Calculated properties

compound & space group & system & functional & result \\
\hline
PbSCNCl & P-1 & start: r²SCAN & GW (G₀W₀@r²SCAN) & computed VBM–CBM gap 4.40 eV \\
Cd4AuKAs2 & R-3m & - & r²SCAN & theoretical density 6.61 g cm⁻³; decomposition energy ΔEd (compound minus competing phases) -6 meV/atom; E_coh per atom 2.14 eV/atom; total DOS at the Fermi energy 0.10 per eV per atom \\
PtPd2TbSi & P4mm & - & PBEsol & mean linear thermal expansion coefficient at 300 K (full QHA, PBEsol) 11.5 10⁻⁶/K; fraction of the positive thermal expansion canceled by negative-Grüneisen modes at 300 K (PBEsol) 0.0 %; PBEsol-calculated average linear TEC mismatch with a 8 × 10⁻⁶ K⁻¹ target in the range 300–1000 K 3.2 10⁻⁶/K \\
NbGaO4 & P2/c & - & r²SCAN+rVV10 & net magnetic moment μ 0.00 Bohr magnetons per atom \\